{"compound": "Nb2Co2SiGe", "space_group": "P-4m2", "system": "+2.4% uniaxial strain along [001]", "method": "DFT-PBEsol", "hole conductivity effective mass (directional harmonic mean) [m_e]": 0.562, "E_strain [meV per atom]": 7.042, "uniaxial normal stress (compression negative) [GPa]": 6.331}
{"compound": "hexagonal ordered Hf2In0.5Ga0.5N", "space_group": "P-6m2", "method": "PET-OMat-S (machine-learned potential)", "bulk modulus B [GPa]": 147}
{"compound": "rhombohedral Ge6 S1 Se6 Sn1", "space_group": "R3m", "method": "MACE-MPA-0 (machine-learned potential)", "C44 [GPa]": 15.44, "ν_VRH": 0.297, "longitudinal acoustic velocity (polycrystalline average) [km/s]": 3.003, "speed of sound (shear waves, polycrystal) [km/s]": 1.612, "θD from the mean sound velocity [K]": 186.2}
{"compound": "Hf2Nb2WC5", "space_group": "R3m", "method": "MACE-MPA-0 (machine-learned potential)", "formation energy from the elements [eV/atom]": -0.62}